{"compound": "Cd5Ga2Sb2S5", "space_group": "Imm2", "method": "r2SCAN+rVV10", "V/N [Å³ per atom]": 25.9}
{"compound": "Pd3AuBi8", "space_group": "R-3", "method": "Ziman's formula (on r2SCAN's electron-phonon coupling, with PBEsol's spin-orbit correction)", "relative increase in electron-phonon resistivity with temperature at 300 K in r²SCAN (spin-orbit correction included, if any) [% per K]": 0.340}
{"compound": "Tl2S3", "space_group": "P63mc", "system": "carriers: both", "method": "DFT-HSE06", "HSE06 conduction-band effective mass in the light-mass direction [m0]": 0.36, "largest principal electron effective mass (HSE06) [m0]": 0.44, "assured HSE06 electron DOS effective mass [m0]": 1.42, "electron complexity factor (HSE06)": 7.1, "assured electron Fermi-surface complexity factor Nv*K* at the HSE06 level": 7.1, "HSE06 minimum direct CB1–CB2 splitting near the CBM [eV]": 0.00}
{"compound": "AlHf4Se4S4", "space_group": "F-43m", "method": "r2SCAN+rVV10", "V/N [Å³ per atom]": 22.7}
{"compound": "La2Gd2Cu2TiO10", "space_group": "P2_1/c", "method": "r2SCAN+U", "shear modulus [GPa]": 68, "Young modulus [GPa]": 176}
{"compound": "gamma-selenium dioxide", "space_group": "Pmc2_1", "system": "(011) surface plane", "method": "r2SCAN+rVV10", "remark": "may be polar", "surface energy per unit area [J m⁻²]": 0.57}
{"compound": "orthorhombic ruthenium ditelluride", "system": "temperature: 600, bands: hse06, doping: 21", "method": "Boltzmann transport at a constant relaxation time (r2SCAN's bands fitted to HSE06's, with spin-orbit coupling)", "thermopower at 600 K for electron doping of 10²¹ cm⁻³ within the constant scattering time approximation [uV/K]": -163, "m*_cond (n-type, n = 10²¹ cm⁻³, T = 600 K) [m0]": 0.89, "Fermi surface complexity factor at an electron concentration of 10²¹ cm⁻³ and 600 K": 7.6, "peak thermoelectric power factor (PF) for electrons at 600 K with a constant relaxation time of 10 fs [μW/(cm K²)]": 84.2, "n-type PF_max (best axis, 600 K, τ = 10 fs) [μW/(cm K²)]": 99.2, "n-type power factor anisotropy at 600 K (best-axis peak over worst-axis value at the same doping)": 1.5}
{"compound": "MgZn2P2 (magnesium zinc phosphide)", "space_group": "Fdd2", "method": "r2SCAN+rVV10", "magnetic moment [μB/atom]": 0.00}
{"compound": "Na2Cu2SeS", "space_group": "P-6m2", "method": "DFT-HSE06", "calculated energy gap [eV]": 1.22}
{"compound": "NaRhPdSb (sodium rhodium palladium antimonide)", "space_group": "P4/nmm", "method": "DFT-PBEsol", "formation energy per atom [eV/atom]": -0.27}
{"compound": "ullmannite-type IrSbS", "method": "Meep, on r2SCAN+rVV10 with the gap of HSE06", "polarization extinction ratio (PER) of the wire grid at 248 nm [dB]": 41.1, "transmittance of the wire-grid polariser at a wavelength of 248 nm [%]": 39}
{"compound": "Co-Ni compound CoNi", "space_group": "Pmma", "method": "DFT-r2SCAN", "shear modulus [GPa]": 95, "Young modulus [GPa]": 250, "experiment": "CoNi (fcc, Fm-3m): shear modulus 69.6 GPa, Young's modulus 183.4 GPa (tensile test)"}
{"compound": "CdAs4 (cadmium arsenide)", "space_group": "P4_12_12", "method": "r2SCAN+rVV10", "shear modulus [GPa]": 23, "Young modulus [GPa]": 61}
{"compound": "Tb-Ni-Al compound TbNi2Al3", "space_group": "P6/mmm", "method": "DFT-r2SCAN", "theoretical density [g/cm^3]": 6.30, "ΔE vs. competing phases [meV per atom]": -11, "density of states at the Fermi level [per eV per atom]": 0.33}
{"compound": "barium zinc tantalate (Ba3ZnTa2O9)", "space_group": "P-3m1", "method": "DFT-HSE06", "calculated minimum direct band gap [eV]": 5.17}
{"compound": "BeSiS3", "space_group": "I-42d", "method": "DFT-r2SCAN", "formation energy per atom [eV/atom]": -0.89}